DFT results

The defect pair of silicon and off-center fluorine, each replacing one aluminum atom, in aluminium (Al) [Fm-3m, #225] (108-site cell, d_pair = 4.11 Å, site-to-site distance 2.82 Å, no host neighbors in common, CN(F–Al) = 3) was studied in r²SCAN, where its closest F-Al contact equals 1.95 angstrom and its displacement of F from the ideal lattice site equals 1.53 angstrom.